1. clean TiN(100), reaction Mo(cht)(CO)3 → C10H7MoO3* + H* (by C-H scission, on the surface's metal atoms; Mo(cht)(CO)3 = tricarbonyl(cycloheptatriene)molybdenum) at a full inhibitor layer of pyridine (bound by pyridine → C5H4N* + ½ H2; 4.5 per nm²), in-plane cell area 1.78 nm²: rev-vdW-DF2//r2SCAN+rVV10 (remark: not checked against measurements; a higher saddle may lie on the way) transition-state level, with the zero of energy at the separated reactants 2.78 eV, ΔE_TS, inhibited minus uninhibited surface, each at its best site 2.95 eV
2. W (110), bare, reaction [C4H9S]* + Hf(OiPr)4 → OiPr* + [C4H9S]Hf(OiPr)3 (Hf(OiPr)4 = tetraisopropoxohafnium) at a full inhibitor layer of butanethiol (bound by BuSH → C4H9S* + ½ H2; 6.1 per nm²), less one molecule per cell,, surface cell area 1.48 nm², p = 10 Pa: transition-state theory on rev-vdW-DF2//r2SCAN+rVV10 (remark: not checked against measurements; from a constrained structure, not a true saddle; the reference layer relaxed to a lower form; with estimated vibrations) log10(k/s⁻¹) from the adsorbed state at 250 °C -56.6
3. Ru (0001), bare, reaction [C2H3O2]* + Ru(acac)2(CO)2 → [C2H3O2]Ru(acac)2(CO)* + CO (Ru(acac)2(CO)2 = bis(acetylacetonato)dicarbonylruthenium) at a full inhibitor layer of acetic acid (bound by AcOH → C2H3O2* + ½ H2; 7.6 per nm²), less one molecule per cell,, surface cell area 1.57 nm², p = 10 Pa: transition-state theory on r2SCAN+rVV10 (remark: not checked against measurements; an unconfirmed saddle; the separated products may be too high; the top may be a constrained point on the way into the layer; with estimated vibrations) lg(r_net / s⁻¹) per site, competing pathways excluded, T = 150 °C -28.1, lg(r_net / s⁻¹) per site, competing pathways excluded, T = 250 °C -23.4, lg(r_net / s⁻¹) per site, competing pathways excluded, T = 350 °C -20.2
4. amorphous SiO2 with 4.1 OH per nm², reaction O-H* + Mo(MeCp)(CO)2(NO) → O-Mo(CO)2(NO)* + MeCpH (Mo(MeCp)(CO)2(NO) = dicarbonyl(methylcyclopentadienyl)(nitrosyl)molybdenum) at a full inhibitor layer of acetic acid (bound by AcOH + OH* → C2H3O2* + H2O; 3.4 per nm²), 1.45 nm² cell, gas at 10 Pa: transition-state theory on ωB97M-V//r2SCAN+rVV10 (remark: not checked against measurements; one patch of a glass that a learned potential made; the slab has a lower form; with estimated vibrations) log10(k/s⁻¹) from the adsorbed state at 250 °C -14.1
5. Cu (111), bare, reaction Hf(NMe2)4 → C8H23HfN4* + H* (by C-H scission; Hf(NMe2)4 = tetrakis(dimethylamido)hafnium) at a full inhibitor layer of isopropanol (bound by iPrOH → C3H7O* + ½ H2; 3.4 per nm²), in-plane cell area 1.48 nm²: rev-vdW-DF2//r2SCAN+rVV10 (remark: not checked against measurements) transition-state level, with the zero of energy at the separated reactants 0.77 eV, activation barrier from the adsorbed state 1.24 eV, reaction energy from the separated reactants to the adsorbed products 0.69 eV
6. amorphous HfO2 with 6.7 OH/nm², reaction O-H* + HfCl4 → O-HfCl3* + HCl at a full inhibitor layer of CF3C2H4SH (bound by CF3C2H4SH + OH* → C3H4SF3* + H2O; 3.3 per nm²), surface cell area 1.19 nm², p = 10 Pa: transition-state theory on ωB97M-V//r2SCAN+rVV10 (remark: not checked against measurements; an unconfirmed saddle; one patch of a glass that a learned potential made; the separated products may be too high; with estimated vibrations) lg(r_net / s⁻¹) per site, competing pathways excluded, T = 150 °C 4.2, lg(r_net / s⁻¹) per site, competing pathways excluded, T = 250 °C 4.1, lg(r_net / s⁻¹) per site, competing pathways excluded, T = 350 °C 4.1
7. amorphous MoO3 with 4.1 OH per nm² (a model of molybdenum's native oxide), carrying the product of O-H* + MoOF4 → O-MoOF3* + HF, reaction MoOF3* + H2 → MoHOF2* + HF, 1.46 nm² cell, gas at 10 Pa: transition-state theory on HSE06-D3(BJ)//r2SCAN+rVV10 (remark: not checked against measurements; from a constrained structure, not a true saddle; one patch of a glass that a learned potential made; the precursor's own reaction is doubtful; with estimated vibrations) lg(r_net / s⁻¹) per site, competing pathways excluded, T = 150 °C -14.1, lg(r_net / s⁻¹) per site, competing pathways excluded, T = 250 °C -10.7, lg(r_net / s⁻¹) per site, competing pathways excluded, T = 350 °C -8.3, lg(r_net / s⁻¹) per site, competing pathways excluded, T = 450 °C -6.6